DFT results

At the HISS level, a (100)-oriented Cu7Al3 surface (C2/m) (19.2 Å thin film) shows a work function of 4.27 eV.
According to r²SCAN, neutral antisite Rh on the Sb sublattice in Zr6RhSb2 (P31m) (periodic cell with 27 atoms) has a mean outward shift of the defect site's first shell of neighbours of -0.042 Å and a largest shift of a host atom of 0.147 Å.
At the MS-PBEl level, IrCo2Al (P4/mmm) shows a density of states within about 0.2 eV of the Fermi level of 1.019 states/eV per atom and a mean Fermi velocity of 2.868 10⁵ m/s.
According to r²SCAN, Ta2TiO6 (Cm) has a formation energy of -3.07 eV per atom.
At the GGA-PBEsol level, RbVN2 (I-42d) (remark: doubtful: the cell is unstable against strain in DFT) shows an elastic constant C11 of 123.4 GPa, an elastic constant C12 of 15.71 GPa, an elastic constant C13 of 44.18 GPa, an elastic constant C33 of 95.70 GPa and an elastic constant C44 of -400.1 GPa.
At the HSE level, neutral antisite Te on the Se sublattice (next to 2 Mo and 1 Nb) in a sheet of NbMo2Se4Te2 (pure-element reservoirs, 27-atom supercell) (remark: doubtful: it includes the strain energy of another functional's geometry) shows a formation energy of 0.50 eV.
At the OFR2 level, an Ag dopant on a Zn site in Sr4Zn2AlSi5 (P-6m2) (on 1 of 6 sublattice sites) (remark: doubtful: the cells may differ in a second way, such as a distortion that only some of them made, so their differences needn't come from the stated change) shows a density of states within about 0.4 eV of the Fermi level of 0.383 states/eV per atom.
According to rSCAN, a sheet of tetragonal bismuth oxychloride (1L) has a calculated smallest direct gap of 3.959 eV. In the lab, bulk BiOCl (P4/nmm) shows a smallest direct gap of 3.5 eV (298 K, optical absorption).